Simulation summary

At the DD-PBE0 level, interstitial H in amorphous In-Sn oxide (In:Sn = 9:1) (mean over sites) (remark: a learned potential made the glass; not checked against measurements; in r2SCAN it would probably ionise first at some sites; a larger cell would probably lower r2SCAN's barrier at some sites) shows a lowest single-jump barrier, M–H → M′–H, charge -1 of 0.75 eV.

According to HSE06 ΔSCF, an O atom (bonded to 3 Hf at 2.01 to 2.15 Å; 1.7 Å from the defect's centre; 0.8 Å into the amorphous HfO2 from the SiO2/HfO2 interface nearest the channel's upper face) at an O vacancy (charge +2; 0.6 Å into the amorphous SiO2 from the SiO2/HfO2 interface nearest the channel's upper face) in a stack of HfO2 on Si(110) with an interfacial SiO2 layer (remark: atoms' shifts narrowly missed their lab check; one small model of the interface; includes a wider rearrangement of the stack; includes this model's interface dipole) has an O 1s core-level shift relative to the mean binding energy inside the defect-free amorphous SiO2 on the channel's upper face of -0.55 eV.

According to r²SCAN, H(i) migration in Si2Ta (space group P6222, hexagonal) (highest-energy TS for 3D migration, H coordination: 3 Si + 1 Ta) (remark: rough, from a coarse k-mesh) has a V_rel of 2.9 Å^3.

At the HISS level, C on O's site next to a vacancy of O in alpha-quartz SiO2 (space group P3221) (net spin 1 μB at charge +3 and 0 μB at charge +2, in a metastable form at charge +2) (remark: one charge is never the lowest (negative U); a lower electronic state was found; the pair isn't bound at some charges; an unsure charge correction; such values missed their lab check) shows a reorganisation energy λ for q = +3, starting at the q = +2 equilibrium geometry of 2.60 eV and a reorganisation energy λ for q = +2, starting at the q = +3 equilibrium geometry of 2.14 eV.

At the r²SCAN ΔSCF on r²SCAN+rVV10 geometries level, a Cl atom (bonded to Hf; one of 2 alike) of intact adsorbed HfCl4 on hydroxylated monoclinic HfO2(001), with 7.6 bridging OH per nm² (coverage 0.95 per nm²) (remark: its lab check passed, but had no case like this; partly dissociated, with a bond stretched by over 18%) shows a Cl 2p3/2 BE (vs. E_vac of the adsorbate-free surface, one-point calibration to experiment) of 202.99 eV.

According to HISS, F interstitial near the amorphous HfO2/amorphous InGaZn4O7 interface (distance to interface 1 = 4.6 Å, in a-HfO2, CN(Hf) = 2 at q = +1, CN(Hf) = 3 at q = -1) (remark: one site in one model; shallow levels aren't counted; includes a wider rearrangement of the stack; its depth differs with its charge) has a preferred charge state for a Fermi level at the valence band top of amorphous InGaZn4O7 of 1 e and a stable charge state with the Fermi level at the conduction band minimum of a-InGaZn4O7 of -1 e.

According to HSE06, B on Si's site next to Mg on Si's site in 4H-SiC (space group P63mc) (4H polytype, charge -2, spin 1/2, on the quasi-cubic site of Si and the quasi-cubic site of Si, about C1 symmetry, nucleus: Si with 4 C at 1.87 to 1.90 Å, 4.36 Å from the atom with the most spin) (remark: the isotropic part lacks core polarization) has a smallest-magnitude principal value of the ²⁹Si hyperfine tensor of -9.25 MHz, a ²⁹Si A-tensor principal component of second-largest magnitude of -9.69 MHz and a ²⁹Si A-tensor eigenvalue of greatest magnitude of -17.1 MHz.

At the r²SCAN level, N on S's site next to a vacancy of S in 2H-WS2 (space group P63/mmc) (2H polytype, at the measured lattice, charge -1, C1 symmetry, local vibrational mode: the highest of 4, mainly a stretch of W-N) shows a harmonic ¹⁴N → ¹⁵N isotope shift for the defect N atom of -19.4 cm-1.

According to DD-PBE0 on HSE06 geometries, substitutional technetium on the aluminum site in alpha-Al2O3 (charge -1, spin 1/2, about C3 symmetry, nucleus: O with 4 Al at 1.83 to 2.01 Å, 4.4 Å from the atom with the most spin, mean of 3 alike) has an isotropic ¹⁷O HFCC of -1.39 MHz, a ¹⁷O anisotropic HFCC A_aniso (A∥ = A_iso + 2A_aniso) of -0.27 MHz, a ¹⁷O quadrupole coupling constant of 2.17 MHz and a N↑ − N↓ in the atom's Voronoi cell of 0.001 electrons.

According to PBEsol, random substitution of nickel by tungsten in NiSi (space group Pnma, orthorhombic) (6.2 defects per 100 lattice sites, i.e. 12% of the Ni sublattice) (remark: a cell changed shape, which a film might not allow) has a density ρ of 6.92 g/cm3 and a ΔV/V0 vs. the defect-free crystal with equal site count (uncertainty ≥ 0.5 percentage points) of 3.8 %.

At the RPBE level, a regular As-As bond near the Al2O3/As-terminated In0.5Ga0.5As(001) interface (1.2 Å into the In0.5Ga0.5As from interface 1, the upper As-terminated (001) face of In0.5Ga0.5As against Al2O3, total charge 0, reaction: among the atoms of As-As + NH3, a step that breaks As-Al, O-Al and N-H and forms As-H) (remark: one path at one site in one model; the reactants have a lower arrangement; the products have a lower arrangement; not checked against measurements) shows an energy of reaction (final minus initial state) of 0.21 eV.

At the rev-vdW-DF2 level, a single Al adatom on a suspended As monolayer with the buckled hexagonal structure (remark: depends on the cell's size; not checked against measurements) shows a binding energy of the free neutral atom to the sheet (positive if bound) of 1.52 eV.

At the r²SCAN+rVV10 level, zb-ZnO:Ca with Ca on 41.7% of cation sites (cell and ions relaxed to zero stress, single Zn28Ca20O48 SQS cell) shows a unit-cell volume per cation site of 27.38 Å^3.

According to LAK ΔSCF on r²SCAN geometries, a metal with a share of the trapped electrons at an O vacancy (charge 0) in amorphous In-Ga-Zn oxide (In:Ga:Zn = 1:3:6) (remark: not checked against measurements; a learned potential made the glass; some sites may ionize in a larger cell; some sites include a lasting rearrangement of the glass) has a Zn 2p core-level shift (CLS) from the mean Zn 2p BE of the defect-free film, maximum across the 24 sites that are Zn of 0.44 eV and a 1σ spread of the Zn 2p core-level binding-energy shift over 24 sites where that atom is Zn of 0.25 eV.

At the LAK on r²SCAN geometries level, a hydroxyl's O at interstitial H (charge +1) in InGaZnO4 in a low-density amorphous state at 4.75 g/cm³ (remark: such values missed their lab check; a learned potential made the glass; some sites aren't minima in HSE06; some sites include a lasting rearrangement of the glass) shows a magnitude of the ¹⁷O quadrupole coupling constant C_Q (e²qQ/h), mean of 4 sites bonded to 1 In, 1 Ga and 1 Zn of 5.99 MHz.

At the optB86b-vdW on r²SCAN geometries level, vacancy-assisted scandium migration in Al2Pt (space group Fm-3m, cubic) (substituting for Al, as a complex with a vacant Al site) (remark: not checked against measurements) shows an Eb(solute–vacancy), with Eb > 0 for attraction of 0.17 eV.